- Sr2Eu2In2N (space group I41/amd): r2SCAN+rVV10 density 6.15 g/cm³, energy above competing phases 22 meV/atom, cohesive energy 3.41 eV/atom, states at Fermi level 0.89 per eV per atom
- ordered Mg0.75Hg0.25Te (space group P-43m): r2SCAN density 4.76 g/cm³, energy above competing phases 9 meV/atom, cohesive energy 2.67 eV/atom